Within r2SCAN, YSc3Se4 in Cmmm is found to have a field gradient Vzz (Y) of 0.13 ×10²¹ V/m² and a field gradient's asymmetry (Y) of 0.09.